Calculated properties

CmSe2 [P4/nmm] by r2SCAN => average DOS within approximately ±0.4 eV of the Fermi level 0.171 states/eV per atom, maximum local spin moment 6.804 Bohr magnetons
NbSn2S3Se3 [No. 156], Te substituting for Se (TeSe) (site 1 of 3), site fraction 1/12 by r2SCAN+rVV10 => average DOS within approximately ±0.4 eV of the Fermi level 0.239 states/eV per atom